* CoSe$_6$Ta$_2$ (space group C2/m, no. 12): r2SCAN+rVV10 average nearest-neighbor distance around Ta (CN = 7) 2.627 Å
* B$_4$TaV$_3$ (space group Cm, no. 8): r2SCAN average nearest-neighbor distance around Ta (CN = 7) 2.325 Å, average nearest-neighbor distance around V (CN = 7) 2.298 Å